We ran HSE06 on Al₃CaO₇Sc (space group P2₁/c) and found that its calculated electronic band gap is 6.25 eV.
When InS₆Sc₈Se₆ (space group P3̄m1) is calculated with r²SCAN, the average volume per atom is 25.2 Å³/atom.
When cubic pyrochlore yttrium pyrogermanate (ion: H, by: interstitial, directions: 1) is calculated with HSE06 (on a learned potential's structures, which DFT didn't relax again where its forces were small, with any size correction from that potential's own relaxations, and in HSE06's lattice), the Em (H_i, lowest-barrier path, HSE06) is 0.74 eV.
When a (100)-oriented surface of As₃Ca₃V (space group Pnma) is calculated with r²SCAN (remark: on (100), N next to Ca, H to As and Ca), the r2SCAN activation energy for NH₃ dissociation from the gas phase is 0.16 eV, the r2SCAN activation energy for dissociation of adsorbed NH₃ is 1.00 eV and the r2SCAN saddle-point energy for NH₃ dissociation is 0.16 eV.
We ran r2SCAN+rVV10 on BaLa8 (space group P-3) and found that its calculated electronic band gap is 0.00 eV.
We ran r²SCAN on a (001)-oriented surface of BaGe₂O₁₂Sr₃Ti₂ (space group P4/mmm) and found that its surface formation energy is 1.09 J/m².
When BaLaCuTe3 (space group Cmcm) is calculated with r²SCAN, the magnetic moment per atom is 0.00 μ_B/atom.
When the (211) surface of Cu2NiAl (space group F-43m) (no spin) is calculated with r²SCAN, the surface formation energy is 1.96 J/m².